We ran DFT-PBEsol on Cu4ZnCdAl2Te8 (#38) ((001) biaxial strain, ε = +0.5%) and found that its volume is 27 A^3/atom.
When LuRu2GeSi (#107) is calculated with PBEsol+SOC, the electronic DOS in a window of about ±0.2 eV centered on the Fermi energy is 0.538 states/eV per atom.
When CaPdRuGe2 (#119) is calculated with PBEsol+SOC, the electronic DOS in a window of about ±0.2 eV centered on the Fermi energy is 0.359 states/eV per atom.
We ran DFT-r2SCAN on Pb3Hg2Te5 (#166) and found that its D_calc is 8.570 g/cm3, its mean nearest-neighbor separation is 3.156 Å, its lattice constant a is 4.517 Å, its length of lattice vector c is 54.64 Å and its average of the 6 shortest interatomic distances from the Hg site is 3.102 Å.
We ran r²SCAN+rVV10 on C7H8N4Se (#4) (remark: doubtful: it includes the strain energy of another functional's geometry) and found that its ΔH_f is 0.0 eV per atom.
We ran PET-OMAD-S (machine-learned potential) on A15 Nb3Ir (uniaxial strain ε = -1% along [111]) and found that its elastic strain energy is 0.929 meV/atom and its uniaxial stress (tension positive) is -1.851 GPa.
When Ba3Mn2FeO9 (#156) ((0001) biaxial strain, ε = +0.75%) is calculated with DFT-r2SCAN, the volume is 12 A^3/atom.
When TiCoSi (Pnma) (-2% uniaxial strain along [100]) is calculated with DFT-r2SCAN, the volume is 13 A^3/atom.